Calculations on CaIrFeGe2(100) [I-4m2] (film 6.1 angstroms in thickness) with r2SCAN yield a net magnetic moment μ of 0.50 Bohr magnetons per atom.